According to SevenNet-0 (machine-learned potential), Cu2TlAlOSe3 (#1) has a mean atomic volume of 21 Å³/atom.
At the DFT-HSE06 level, beryllium telluride (#136) shows a mean atomic volume of 23 Å³/atom.
According to DFT-HSE06, In3Pt2 (C2/m) has a mean atomic volume of 20 Å³/atom.
At the DFT-r2SCAN level, BaZnIn3 (I-4m2) shows a mean atomic volume of 28 Å³/atom.
According to DFT-HSE06, Ag2PbSnS2Se2 (C2) has a mean atomic volume of 27 Å³/atom.
At the DFT-HSE06 level, ZnCd5O6 (zinc cadmium oxide) (#155) shows a mean atomic volume of 15 Å³/atom.
According to DFT-HSE06, calcium indate (#227) (ε_biax = -1.2% in the (001) plane) has a mean atomic volume of 14 Å³/atom.
At the vdW-DF3-opt1 level, CsMg4PAs2 (#123) (ε_biax = -1% in the (100) plane) shows a mean atomic volume of 25 Å³/atom.